When Cu2Pd2Ti3As4 (Pm, monoclinic) is calculated with r²SCAN, the volume is 16.2 Å³ per atom.